Calculations on the etch step (*O)3Si(OH) + HF(g) + HF(g) → (*O)3SiF + HF(g) + H2O(g) (HF replacing OH, with a second HF as the proton's relay) on α-quartz SiO2(10-10) with 7.6 vicinal silanols per nm² (cell area 1.31 nm²) with HSE06-D3(BJ)//r2SCAN+rVV10 (remark: r2SCAN+rVV10 missed its lab check on barriers) yield a ΔE‡ relative to the adsorbed reactants of 1.10 eV, a barrier height relative to the separated reactants of -0.01 eV, a ΔE‡_rev (adsorbed products → TS) of 0.92 eV and an effective activation energy Ea,eff (largest rise from any state to any subsequent state, desorption included) of 1.17 eV.
With r2SCAN+rVV10, we obtain for the reaction CH3* + H* → CH4(g) (recombinative desorption) at two neighbouring rebonded atoms at a step's foot (Si-CH3 and Si-H) on otherwise Cl-covered Si(001)-2×1 with rebonded SB steps (4.73 nm² cell) (remark: this method missed its lab check on barriers; a state with two lone dangling bonds may have a lower, spin-polarized form) a forward activation energy of 3.01 eV and a ΔE‡_rev (adsorbed products) of 0.97 eV.